Simulation summary

## Mg2Ge2P3Sb in C2, monoclinic
LDA results
remark: doubtful: it includes the strain energy of another functional's geometry
E_form: -0.22 eV atom⁻¹

## CsBaSb in P4/nmm, tetragonal
PBEsol results
E_form: -0.77 eV atom⁻¹

## TaRh2Zn in Pmmm
rev-vdW-DF2 results
remark: doubtful: it includes the strain energy of another functional's geometry
E_form: -0.54 eV atom⁻¹

## NbZrAg in I4mm, tetragonal
LDA results
E_form: 0.03 eV atom⁻¹

## HfTaCu in P4/nmm, tetragonal
HSE06 results
E_form: -0.06 eV atom⁻¹

## Cu3Au-type VIr3
SCAN results
E_form: -0.64 eV atom⁻¹

## LaAuOS in P4/nmm, tetragonal
r2SCAN results
E_form: -2.09 eV atom⁻¹

## CaPtSi in P4/nmm, tetragonal
r2SCAN results
E_form: -0.84 eV atom⁻¹

## Mg4SnGeO8 in F-43m, cubic
PBEsol+D3(BJ) results
E_form: -2.42 eV atom⁻¹

## CuNi4Al5 in P4/mmm, tetragonal
PBEsol results
E_form: -0.59 eV atom⁻¹

## YAgSe2 in P212121, orthorhombic
r2SCAN results
E_form: -1.43 eV atom⁻¹

## Al2In3Ga3N8 in P3m1
HSE06 results
E_form: -0.46 eV atom⁻¹